Within LDA, a molybdenum-for-gold substitution (Mo_Au) in NiAs-type AuSn (1 in 16) is found to have a density of states within about 0.4 eV of the Fermi level of 0.443 states/eV per atom.
A hafnium-for-lanthanum substitution (Hf_La) (site 1 of 2) in La3TiPd12 (space group P4/mmm) (1 in 6) was studied in r²SCAN, where its density of states within about 0.4 eV of the Fermi level equals 0.231 states/eV per atom.
Within optB88-vdW, an indium-for-bismuth substitution (In_Bi) (9-fold site) in Ba10Bi4O3 (space group I4/mmm) (1 in 8) is found to have a density of states within about 0.4 eV of the Fermi level of 0.388 states/eV per atom.
Within r²SCAN, Cd substituting for Pd in Y3Ir2Pd (space group C2/m) (1 in 4) is found to have a density of states within about 0.4 eV of the Fermi level of 0.461 states/eV per atom.
Within HSE06, Sr substituting for La in LaIr (space group P63/mmc) (1 in 16) is found to have a density of states within about 0.4 eV of the Fermi level of 0.304 states/eV per atom.
A neutral vacant rhodium site (Va_Rh) (site 2 of 3) in Rh3Cu (space group C2/m) (32-atom cell) was studied in r²SCAN, where its density of states within about 0.4 eV of the Fermi level equals 1.401 states/eV per atom.
Within HISS, a neutral Hf vacancy (6-fold site) in Hf3Co3Ga (space group Cmcm) (42-atom cell) is found to have a density of states within about 0.4 eV of the Fermi level of 0.442 states/eV per atom.
Ru2CoAl3 (space group I4/mmm) was studied in PBEsol, where its density of states within about 0.4 eV of the Fermi level equals 0.714 states/eV per atom, its shear modulus (Hill average) equals 118.4 GPa, its Young's modulus (Hill average) equals 298.9 GPa, its elastic constant C11 equals 377.1 GPa, its elastic constant C12 equals 106.8 GPa and its elastic constant C13 equals 142.8 GPa.
Ag2GeS3 (space group Cm) was studied in PBEsol, where its density of states within about 0.4 eV of the Fermi level equals 0.124 states/eV per atom.
Within LDA, TaTiNb5V5 (space group P2/m) is found to have a density of states within about 0.4 eV of the Fermi level of 1.512 states/eV per atom.
Within HSE06, a neutral copper antisite on the yttrium site (Cu_Y) in YPt2Cu (space group P4/mmm) (32-atom cell) is found to have a density of states within about 0.4 eV of the Fermi level of 0.171 states/eV per atom.
A zinc-for-indium substitution (Zn_In) in AuInSn (space group F-43m) (1 in 8) was studied in HSE06 (remark: doubtful), where its density of states within about 0.4 eV of the Fermi level equals 0.272 states/eV per atom.